Computed values

With GGA-PBE, we obtain for Ti2NP [R-3m] a unit-cell edge length a of 3.178 Å and a unit cell dimension c of 16.98 Å.

With r²SCAN, we obtain for Zr-site Ta (Ta_Zr) in ZrNbF6 [Fm-3m] (substitution level 1/4) a unit-cell edge length a of 8.286 Å, an avg. dopant–NN distance (6 neighbors) of 2.030 Å and a change in average atomic volume of -0.999 %.

With GGA-PBE, we obtain for a (100) thin film of WMoSi4 (~9 Å thick ({110} of the parent tetragonal lattice)) a WF of 4.28 eV.

Calculations on a neutral Zn vacancy (site 3 of 3) in Cd2Zn3S5 [Cm] (30-atom cell, from the pure elements) with GGA-PBEsol yield an E_form of 4.00 eV.